Calculated properties

We ran r2SCAN on HSE06 geometries on the complex formed by Co at an interstitial site and C on a lattice site in diamond cubic Si [No. 227] (charge 0, spin 1/2, about C2v symmetry, nucleus: Si with 4 Si at 2.35 to 2.46 Å and 1 Co at 2.66 Å, 2.66 Å from the atom with the most spin, mean of 4 alike) (remark: rough, as it's sensitive to the k-mesh; the isotropic part lacks core polarization) and found that its isotropic ²⁹Si hyperfine coupling a is -5.21 MHz and its axial ²⁹Si hyperfine coupling b (A∥ = a + 2b) is 2.22 MHz.